{"compound": "amorphous SiO2 with 4.1 OH/nm²", "system": "reaction O-H* + Ru(C6H6)(chd) → O-Ru(C6H6)(chd·H)* (Ru(C6H6)(chd) = (benzene)(1,3-cyclohexadiene)ruthenium), 1.45 nm² surface unit cell, gas-phase pressure of 10 Pa", "method": "transition-state theory on ωB97M-V//r2SCAN+rVV10", "remark": "r2SCAN+rVV10 missed its lab check on sticking probabilities; a lower path may exist; one patch of a glass that a learned potential made; the product can fall back, so it assumes a further step that takes 1 s; the slab has a lower form", "common logarithm of the net per-site reaction rate in s⁻¹ at 150 °C, competition from other reactions ignored": 1.1, "common logarithm of the net per-site reaction rate in s⁻¹ at 250 °C, competition from other reactions ignored": -2.0, "common logarithm of the net per-site reaction rate in s⁻¹ at 350 °C, competition from other reactions ignored": -4.2, "common logarithm of the net per-site reaction rate in s⁻¹ at 450 °C, competition from other reactions ignored": -5.7}
{"compound": "NH2/NH-terminated amorphous Si3N4 (4.3 NH2/nm², 4.3 NH/nm²)", "system": "reaction N-H* + Ru(EtCp)2 → N-Ru(EtCp)* + EtCpH (Ru(EtCp)2 = bis(ethylcyclopentadienyl)ruthenium) at a full inhibitor layer of benzoic acid (bound by PhCOOH + NH2* → C7H5O2* + NH3; 4.3 per nm²), less one molecule per cell,, 1.16 nm² surface unit cell, gas-phase pressure of 10 Pa", "method": "transition-state theory on ωB97M-V//r2SCAN+rVV10", "remark": "not checked against measurements; from a constrained structure, not a true saddle; its edge-sharing tetrahedra may be unusually reactive; one patch of a glass that a learned potential made; the final products' energy is unknown; the slab has a lower form; with estimated vibrations", "common logarithm of the net per-site reaction rate in s⁻¹ at 150 °C, competition from other reactions ignored": -57.0, "common logarithm of the net per-site reaction rate in s⁻¹ at 250 °C, competition from other reactions ignored": -46.4, "common logarithm of the net per-site reaction rate in s⁻¹ at 350 °C, competition from other reactions ignored": -39.1}